Computed values

Task: estimate the r²SCAN0 result for GaAlPBi (Pmm2).
Answer: calculated band gap 0.96 eV

Task: estimate the PBE result for Ca2ZrTiO6 (Amm2) (remark: doubtful).
Answer: hole mass (harmonic mean over directions) 1.691 m_e

Q: What does PBE give for YInN2 (R-3m) (remark: without LO-TO splitting)?
A: The highest zone-center phonon frequency is 528 cm⁻¹.

Q: What does PBE give for Mg2Cd2S3Se (Cmmm)?
A: The formation energy is -0.90 eV per atom.

Q: What does MACE-MPA-0 (machine-learned potential) give for TiCo2Al (P4/mmm) (+3% biaxial strain in the (110) plane)?
A: The volume is 12.7 Å³ per atom.

Q: What does PET-OMat-S (machine-learned potential) give for FeCoPt (P3m1)?
A: The lowest optical phonon at the zone centre (negative if imaginary) is 67.48 cm⁻¹.

Q: What does PET-OMat-S (machine-learned potential) give for GaBAsSb (R3m)?
A: The lowest optical phonon at the zone centre (negative if imaginary) is 30.53 cm⁻¹.

Task: estimate the LDA result for VMoSSe3 (P3m1).
Answer: net magnetic moment 0.08 μB per atom

Task: estimate the SCAN result for BaSrAs (I4/mmm) (remark: doubtful: it includes the strain energy of another functional's geometry).
Answer: formation energy -0.94 eV per atom

Task: estimate the SevenNet-l3i5 (machine-learned potential) result for Mo5Ni (Cmmm) (at 7.5 GPa).
Answer: volume 14.8 Å³ per atom

Q: What does PBEsol give for SnWO5 (Pm) (-0.8% biaxial strain in the (001) plane)?
A: The volume is 13.4 Å³ per atom.

Q: What does PBEsol give for Cs2PbCl3I3 (R3m)?
A: The formation energy is -1.23 eV per atom.